Computed values

1. Fe3AsP2 in P21/c, (100) surface: PET-MAD machine learning force field (MLFF) energy of nondissociative H2 adsorption at MLFF-relaxed geometries -0.14 eV
2. Mg2NiBeSi2 in Pmn21, (011) surface: PET-MAD machine learning force field (MLFF) energy of nondissociative H2 adsorption at MLFF-relaxed geometries -0.08 eV